DFT results

| Formula | Symmetry | measured | Theory | Remark | E_f [eV/atom] |
|---|---|---|---|---|---|
| Hf4Ta4Ga3Si | P2 | - | HSE | - | -0.5 |
| K4InBr4Cl | I4/m | - | SCAN+rVV10 | doubtful: it includes the strain energy of another functional's geometry | -1.9 |
| beta-cristobalite silica | I-42d | SiO2 (alpha, P3121): formation enthalpy -3.1471 eV/atom (298 K) | revTPSS | - | -2.8 |
| Ba5As2P | Ama2 | - | GGA-PBEsol | - | -1.0 |
| Si6CSn3Ge2 | C2 | - | WC | doubtful: it includes the strain energy of another functional's geometry | 0.2 |
| LaPbO2Cl | P21/m | - | SevenNet-0+D3(BJ) (machine-learned potential) | - | -2.5 |
| HfSb3 | Cmcm | - | OFR2 | doubtful: it includes the strain energy of another functional's geometry | -0.3 |
| scandium aluminate perovskite | Pnma | - | r²SCAN+D3(BJ) | - | -3.6 |
| Ti4NbRu5 | P4/mmm | - | r²SCAN-L | doubtful: it includes the strain energy of another functional's geometry | -0.7 |
| Ta4VRe6Si | Amm2 | - | r²SCAN | - | -0.4 |
| BaMgZn2Ga2 | P-3m1 | - | rev-vdW-DF2 | doubtful: it includes the strain energy of another functional's geometry | -0.3 |
| MgRhPdZn | F-43m | - | PET-OMAD-S (machine-learned potential) | - | -0.6 |
| GeBiSbTe4 | C2/m | - | r²SCAN+rVV10 | - | -0.1 |
| Ni2Ag2In5Bi | P3m1 | - | GGA-PBEsol | - | 0.0 |
| Ru4FeAl5 | P4/mmm | - | HSE | doubtful: it includes the strain energy of another functional's geometry | -0.7 |
| FeCu4Se3S | Cm | - | r²SCAN | - | -0.3 |